First-principles data

With transition-state theory on rev-vdW-DF2//r2SCAN+rVV10, we obtain for the reaction Mo(CO)6 → Mo(CO)5* + CO* at a full inhibitor layer of octylphosphonic acid (bound by OctPO3H2 → PC8H18O3* + ½ H2; 5.4 per nm²) on clean tungsten (110) surface (10 Pa gas pressure, 1.48 nm² cell) (remark: not checked against measurements; from a constrained structure, not a true saddle; the final products' energy is unknown; the inhibitors move aside, over an unknown barrier; with estimated vibrations) a log10(net TOF / s⁻¹) at 150 °C, without competing reactions of -107.5, a log10(net TOF / s⁻¹) at 250 °C, without competing reactions of -87.5 and a log10(net TOF / s⁻¹) at 350 °C, without competing reactions of -73.8.